First-principles data

Calculations on Sn3GeSe4 in Cm with rev-vdW-DF2 yield a D_calc of 5.698 g/cm3, a ⟨d_NN⟩ of 2.754 angstrom, a unit cell dimension a of 7.392 angstrom, a length of lattice vector b of 7.348 angstrom, a unit cell dimension c of 8.111 angstrom and a ∠(a, c) of the conventional cell of 99.87 degrees.

Calculations on PtCuAl in Imm2 with DFT (PBE) yield a D_calc of 11.40 g/cm3, a ⟨d_NN⟩ of 2.637 angstrom, a unit cell dimension a of 2.816 angstrom, a length of lattice vector b of 3.575 angstrom, a unit cell dimension c of 8.266 angstrom and an average distance from the Pt site to its 12 nearest neighbors of 2.706 angstrom.

With r2SCAN meta-GGA, we obtain for NbTa2ZrN4 in #65 a D_calc of 11.37 g/cm3, a ⟨d_NN⟩ of 2.216 angstrom, a minimum first-shell coordination distance d_min of N of 2.208 angstrom and a maximum first-shell N–neighbour separation r_max of 2.235 angstrom.

Calculations on Hg3S2Se in #156 with DFT-LDA yield a D_calc of 7.999 g/cm3, a ⟨d_NN⟩ of 2.537 angstrom, a unit cell dimension a of 4.174 angstrom, a unit cell dimension c of 10.25 angstrom and an average distance from the Hg site to its 4 nearest neighbors of 2.559 angstrom.

Calculations on AuInSb2 in #160 with DFT (PBE) yield a D_calc of 6.965 g/cm3, a ⟨d_NN⟩ of 2.748 angstrom, a unit cell dimension a of 4.543 angstrom, a unit cell dimension c of 22.22 angstrom and an average distance from the Au site to its 4 nearest neighbors of 2.720 angstrom.

Calculations on VTaO4 in #65 with DFT (PBEsol) yield a D_calc of 7.514 g/cm3, a ⟨d_NN⟩ of 1.987 angstrom, a unit cell dimension a of 6.556 angstrom, a length of lattice vector b of 6.659 angstrom, a unit cell dimension c of 2.996 angstrom and an average distance from the V site to its 6 nearest neighbors of 1.988 angstrom.

Calculations on AgNi2Ge in #225 with DFT (PBEsol) yield a D_calc of 9.726 g/cm3, a ⟨d_NN⟩ of 2.547 angstrom, a unit cell dimension a of 5.881 angstrom and an average distance from the Ag site to its 8 nearest neighbors of 2.547 angstrom.

Calculations on AuAlTe2 in R-3m with DFT (PBE) yield a D_calc of 8.093 g/cm3, a ⟨d_NN⟩ of 2.889 angstrom, a unit cell dimension a of 4.115 angstrom, a unit cell dimension c of 20.11 angstrom and an average distance from the Au site to its 6 nearest neighbors of 2.946 angstrom.

With DFT (PBE), we obtain for ordered Si0.5Ge0.5 in #166 a D_calc of 3.785 g/cm3, a ⟨d_NN⟩ of 2.420 angstrom, a unit cell dimension a of 3.966 angstrom, a unit cell dimension c of 19.46 angstrom and an average distance from the Ge site to its 4 nearest neighbors of 2.447 angstrom.

Calculations on Cd3Mg4O7 in #166 with r2SCAN meta-GGA yield a D_calc of 5.944 g/cm3, a ⟨d_NN⟩ of 2.202 angstrom, a unit cell dimension a of 3.108 angstrom, a unit cell dimension c of 54.74 angstrom and an average distance from the Cd site to its 6 nearest neighbors of 2.315 angstrom.

With r2SCAN meta-GGA, we obtain for GaB4As5 in #8 a D_calc of 5.307 g/cm3, a ⟨d_NN⟩ of 2.108 angstrom, a unit cell dimension a of 11.61 angstrom, a length of lattice vector b of 3.491 angstrom, a unit cell dimension c of 8.610 angstrom and a ∠(a, c) of the conventional cell of 119.1 degrees.

With DFT (PBEsol), we obtain for GeO2 (germanium(IV) oxide) in #139 a D_calc of 2.708 g/cm3, a ⟨d_NN⟩ of 1.725 angstrom, a unit cell dimension a of 9.559 angstrom, a unit cell dimension c of 5.617 angstrom and an average distance from the Ge site to its 4 nearest neighbors of 1.727 angstrom. When GeO2 (rutile, P42/mnm) is measured, the density is 6.28 g/cm³ (298 K).